First-principles data

r²SCAN+D3(BJ) run on Ta2Mo3VC3 (P3m1) finished: density of states within about 0.2 eV of the Fermi energy = 0.430 states/eV per atom
GW (G0W0@HSE06) run on ScAl3N4 (Amm2), +2% biaxial strain in the (010) plane, other dimensions held finished: calculated VBM–CBM gap = 4.49 eV
PBEsol run on hexagonal KLiO2 (P6_3/mmc) finished: electron band mass = 0.54 mₑ
PBEsol run on tetragonal BaSe3 (barium triselenide) (P4/mbm) (remark: doubtful) finished: average ε∞ = 14.34, static refractive index n(0) averaged over directions = 3.786
PBEsol run on AgInTe2O8 (C2/m), +1.5% biaxial strain in the (001) plane (remark: doubtful: it relaxed to a cell whose proportions differ from the given one's by over 8%) finished: lowest q = 0 optical phonon frequency ν_opt (minus sign if imaginary) = 55.51 1/cm
r²SCAN+rVV10 run on tetragonal Sr2IrCoSi2 (P-4m2) finished: cell volume per atom = 23.4 A^3/atom
PBEsol run on tetragonal MgHgSi2P4 (I-4) finished: electron band mass = 0.27 mₑ
GAM run on tetragonal MgSe (magnesium selenide) (P4_2/mnm) finished: cell volume per atom = 28.7 A^3/atom